Computed values

the reaction Ru(CH2CHCH2)(cod)* → Ru(cod)* + CH2CHCH2* on Ru(0001) (cod: 1,5-cyclooctadiene) was studied in rev-vdW-DF2 (remark: this method puts whole depositions too far uphill), where its ΔE_rxn (species adsorbed separately) equals -0.22 eV.
Within rev-vdW-DF2, Al(acac)* → Al* + acac* on the Mo(111) surface (acac: acetylacetonate) (remark: this method puts whole depositions too far uphill) is found to have a ΔE_rxn (species adsorbed separately) of -0.10 eV.